Computed values

Formula & Symmetry & Functional & Average bond length from As to its 6 closest atoms [Å] & Average bond length from P to its 6 closest atoms [Å] \\
\hline
AsPTe3 & P2/m & r²SCAN+D3(BJ) & 2.873 & 2.817 \\